Simulation summary

crystal; space group; theory; result
ordered YTe0.8S0.2; I4/mmm; r²SCAN+rVV10; "unscreened plasma energy of free electrons 3.66 eV; least unscreened plasma energy over polarisations 0.89 eV; lowest plasmon 16.24 eV; plasmonic quality −ε1/ε2 at 633 nm 0.00; sunlight absorbed by an opaque piece 52 %; daylight through a 10 nm film 59 %"
LaNiRhSnP; P4/nmm; DFT (r2SCAN); "unscreened plasma energy of free electrons 4.34 eV; least unscreened plasma energy over polarisations 3.69 eV; lowest plasmon 15.09 eV; sunlight absorbed by an opaque piece 46 %; daylight through a 10 nm film 34 %; width of hyperbolic range 0.00 eV"